First-principles data

| crystal | symmetry | case | observed | functional | remark | result |
|---|---|---|---|---|---|---|
| AgSn5 | Fmmm | point defect Cd_Ag, 1 of 4 replaced | - | rev-vdW-DF2 | - | electronic density of states near the Fermi level (within about 0.4 eV) 0.460 states/eV per atom |
| Ta3VN4 | P-6m2 | neutral V-on-Ta antisite (site 2 of 2), 32-atom cell | - | DFT-r2SCAN | - | average outward breathing displacement of the defect's nearest neighbours -0.023 angstrom; maximum change in position of a host atom 0.039 angstrom |
| NaCd4P3(11-20) | R-3m | 8.6 Å thick film | - | sX-LDA | - | EA 4.27 eV |
| SrPdSb(11-20) | P63/mmc | 11.2 Å thick film | - | DFT (LDA) | doubtful: it includes the strain energy of another functional's geometry | surface energy per unit area 1.04 J/m² |
| LaTiPt2Zn | I-4m2 | - | - | DFT-HSE06 | - | calculated electronic band gap 0.00 eV |
| Hf4C2SiGe(11-20) | P-6m2 | 6.5 Å thick film | - | DFT-r2SCAN | doubtful: the cell's symmetry or starting geometry may have kept it from a lower structure | average nearest-neighbour interatomic distance 2.227 angstrom; separation of the film's two opposite outermost atomic planes 4.985 angstrom |
| Y2SbTe | R-3m | - | - | DFT-PBEsol | - | formation energy per atom -1.33 eV atom⁻¹ |
| MoNi2(001) | Cmcm | 10.4 Å thick film | - | WC | - | calculated electronic band gap 0.00 eV |
| Sc4HfN4 | R-3m | neutral point defect V_Hf, 36-site supercell | - | DFT-r2SCAN | - | average outward breathing displacement of the defect's nearest neighbours 0.127 angstrom; maximum change in position of a host atom 0.141 angstrom |
| tetragonal platinum(II) sulfide | - | point defect Bi_Pt, 1 of 16 replaced | - | DFT-r2SCAN | - | cell parameter a 3.536 angstrom; unit-cell edge length c 6.175 angstrom; mean distance between the dopant and its 4 nearest neighbours 2.681 angstrom; change in cell volume per atom 3.335 % |
| Pd7Cu4Ga | P-3m1 | - | - | DFT-r2SCAN | - | formation energy per atom -0.23 eV atom⁻¹ |
| Ta2WTiC4(100) | I-4m2 | 11.0 Å thick film | - | DFT-HSE06 | - | calculated electronic band gap 0.00 eV |
| Sc2NiIn2Sn4(110) | Cmmm | 12.4 Å thick film | - | DFT-HSE06 | - | workfunction 4.05 eV |
| HgGaTeI | P3m1 | sheet, 2 layers | - | mBEEF | - | hole effective mass mh* harmonically averaged over directions 3.461 m₀ |
| BaNiO2 | Cmcm | (100) surface, 8.4 Å film | - | DFT-HSE06 | - | calculated minimum direct energy gap 1.396 eV |
| lithium cobalt oxide | P63/mmc | - | LiCoO2 (R-3m): density 5.1 g/cm³ | DFT-PBEsol | - | cell parameter a 2.808 angstrom; unit-cell edge length c 9.516 angstrom; ρ_calc 5.003 g cm⁻³; average nearest-neighbour interatomic distance 1.961 angstrom; mean Co–neighbor distance (6 nearest neighbors) 1.907 angstrom |
| Cs2LiSb(010) | Cmcm | 21.8 Å thick film | - | DFT-r2SCAN | - | surface energy per unit area 0.44 J/m² |
| CaMgAu2(11-20) | R-3m | 11.6 Å thick film | - | mBEEF | - | workfunction 3.67 eV |
| Sr2In2O5 | - | (100) film, about 14 Å thick (on the ordered crystal's own axes), with Ba for the outermost Sr | - | DFT-r2SCAN | - | EA 1.63 eV |
| Li2TlI2Cl | I-42m | - | - | DFT (LDA) | - | average electron effective mass 0.38 m₀ |
| HfTi3C2N2(110) | P4mm | 4.4 Å thick film | - | DFT-HSE06 | doubtful: it includes the strain energy of another functional's geometry | surface energy per unit area 1.62 J/m² |
| Mo4Al3 | I4/mmm | neutral point defect V_Al (next to 4 Al and 10 Mo), 35-site supercell | - | DFT (LDA) | - | electronic density of states near the Fermi level (within about 0.4 eV) 0.570 states/eV per atom |
| Sc4Ir2CuAgAl8 | Cm | - | - | DFT-PBEsol | - | formation energy per atom -0.64 eV atom⁻¹ |
| FrTl2F7 | Cmmm | neutral point defect F_i, vs. pure elements, 30 atoms/cell | - | rev-vdW-DF2 | doubtful: it includes the strain energy of another functional's geometry | energy of formation 0.60 eV |
| Y2PtZn3 | Pmm2 | neutral point defect V_Zn (next to 3 Zn), vs. pure elements, 24 atoms/cell | - | DFT-r2SCAN | - | energy of formation 1.54 eV |
| KNaCdSnS4 | I-4 | Au substituting for Cd, 1 in 4 | - | vdW-DF-cx | - | substitution energy E_sub 1.96 eV |
| RbNa5As2(010) | Immm | 4.5 Å thick film | - | DFT-HSE06 | - | calculated electronic band gap 0.86 eV |
| RhCu3 | I4/mmm | Li substituting for Cu (site 1 of 2), 1 in 24 | - | r2SCAN+rVV10 | - | substitution energy E_sub -0.16 eV |
| TiMoC(11-20) | R3m | 4.5 Å thick film | - | DFT (LDA) | - | electronic density of states near the Fermi level (within about 0.2 eV) 1.125 states/eV per atom |
| Fr4AuCl3 | Cmmm | neutral point defect Cl_Au, 32-site supercell | - | CAM-B3LYP | - | calculated widest gap in the density of states around EF 6.486 eV; calculated energy gap between occupied and unoccupied states 6.486 eV |
| CaMgSn2O6 | R3 | - | - | vdW-DF-C09 | - | average electron effective mass 0.30 m₀ |
| CsTaP2O8 | C2/m | point defect F_O (site 2 of 3), 1 of 24 replaced | - | DFT-r2SCAN | - | total spin moment ms of the cell 1 Bohr magnetons; largest local spin magnetic moment μ_spin 0.204 Bohr magnetons |